DFT results

La6AsP2Se3 in C2/m / r²SCAN+rVV10 / unscreened Drude ħω_p 3.78 eV / minimum principal-axis bare plasma energy ħω_p,min 3.54 eV / lowest plasmon frequency 1.52 eV / energy width of the transparent range above the plasmon 0.53 eV / absorptance averaged over the solar spectrum in the opaque limit 58 % / light transmittance τv of a 10 nm layer 71 %
Co2PdSe4 in Fd-3m / DFT (r2SCAN) / unscreened Drude ħω_p 2.70 eV / lowest plasmon frequency 5.01 eV / absorptance averaged over the solar spectrum in the opaque limit 50 % / light transmittance τv of a 10 nm layer 25 % / mean imaginary part of the interband dielectric function from 800 to 2500 nm 22
Ti3Mn2Fe in P4/mmm / DFT (r2SCAN) / unscreened Drude ħω_p 4.60 eV / minimum principal-axis bare plasma energy ħω_p,min 4.16 eV / lowest plasmon frequency 9.89 eV / absorptance averaged over the solar spectrum in the opaque limit 43 % / light transmittance τv of a 10 nm layer 26 % / width of the photon-energy range with hyperbolic dispersion 0.00 eV
Ag5BiS6 in C2/m / DFT (r2SCAN) / unscreened Drude ħω_p 3.13 eV / minimum principal-axis bare plasma energy ħω_p,min 1.43 eV / lowest plasmon frequency 2.42 eV / energy width of the transparent range above the plasmon 0.00 eV / localized surface plasmon resonance quality factor −ε1/ε2 at 633 nm 0.15 / absorptance averaged over the solar spectrum in the opaque limit 50 %
Rh2In2Ga in P4/mbm / DFT (r2SCAN) / unscreened Drude ħω_p 4.38 eV / minimum principal-axis bare plasma energy ħω_p,min 3.72 eV / lowest plasmon frequency 13.14 eV / absorptance averaged over the solar spectrum in the opaque limit 49 % / light transmittance τv of a 10 nm layer 32 % / width of the photon-energy range with hyperbolic dispersion 0.00 eV
Ca6Mg5Sn in Cmmm / DFT (r2SCAN) / unscreened Drude ħω_p 3.72 eV / minimum principal-axis bare plasma energy ħω_p,min 3.28 eV / lowest plasmon frequency 10.35 eV / localized surface plasmon resonance quality factor −ε1/ε2 at 633 nm 0.61 / absorptance averaged over the solar spectrum in the opaque limit 35 % / light transmittance τv of a 10 nm layer 37 %
BaPa4O10 in I4/mmm / DFT (r2SCAN) / unscreened Drude ħω_p 1.19 eV / minimum principal-axis bare plasma energy ħω_p,min 0.35 eV / lowest plasmon frequency 14.95 eV / absorptance averaged over the solar spectrum in the opaque limit 81 % / light transmittance τv of a 10 nm layer 94 % / width of the photon-energy range with hyperbolic dispersion 0.00 eV
Sr2Ag3ZnGe4 in P-4m2 / DFT (r2SCAN) / unscreened Drude ħω_p 4.82 eV / minimum principal-axis bare plasma energy ħω_p,min 3.38 eV / lowest plasmon frequency 12.84 eV / localized surface plasmon resonance quality factor −ε1/ε2 at 633 nm 0.49 / absorptance averaged over the solar spectrum in the opaque limit 39 % / light transmittance τv of a 10 nm layer 48 %